Calculations on TiRh₂ (Cmmm) with DFT (PBEsol) yield a computed E_g of 0.00 eV.
Calculations on CuHg₃Al₈ (Pm3̄m) with r2SCAN meta-GGA yield a computed E_g of 0.00 eV.
Calculations on AlB₃Sb₃As (Cm) with HSE06 hybrid DFT yield a computed E_g of 0.49 eV.
With DFT (PBEsol), we obtain for Sc₂NaCuO₄ (R3̄m) (1 + 1 superlattice) a computed E_g of 0.70 eV.
Calculations on Cu₃TaS₃Se (R3m) with WC yield a computed E_g of 1.79 eV.
Calculations on MgCd₂Zn₃S₆ (P3m1) with DSH yield a computed E_g of 3.32 eV.
Calculations on chalcopyrite CdSnAs2 (I-42d) with HSE06 hybrid DFT yield a computed E_g of 0.28 eV. In experiments on CdSnAs2 (I-42d), the band gap is 0.26 eV (chalcopyrite).
With HLE16, we obtain for cristobalite-type BAsO₄ (I4̄) a computed E_g of 5.10 eV.
Calculations on LaGaSi (P6̄m2) with HSE06 hybrid DFT yield a computed E_g of 0.00 eV.
Calculations on TiMo7 (P4/mmm) (-3% biaxial strain in the (001) plane) with DFT-LDA yield a computed E_g of 0.00 eV.
Calculations on SrPt₂Al (R3̄m) with HSE06 hybrid DFT yield a computed E_g of 0.00 eV.
Calculations on CaMg2Se3 (P-3m1) with RS-DDH yield a computed E_g of 3.34 eV.
With HSE06 hybrid DFT, we obtain for TeSeO6 (R32) (2 + 2 superlattice) a computed E_g of 2.46 eV.
Calculations on TiMo₃S₄Te₄ (P3m1) (+0.5% uniaxial strain along [11-20]) with rVV10 yield a computed E_g of 0.00 eV.
With LDA (VWN), we obtain for WAl₅ (R32) (+1.2% uniaxial strain along [1-100]) a computed E_g of 0.00 eV.
Calculations on HfPt₃S₈ (P3̄m1) with HSE03 yield a computed E_g of 0.84 eV.